PET-MAD-S 1.6 (machine-learned potential) predicts that chalcopyrite CuTlTe2 (-1.5% biaxial strain in (001), no Poisson relaxation) has an energy relative to the unstrained cell of 4.452 meV/atom and a mean in-plane stress, positive in tension of -1.567 GPa.

HSE06+D3(BJ) gives silicon diselenide (P-3m1) (at the lattice parameters of SiS2) a calculated smallest direct gap of 2.065 eV.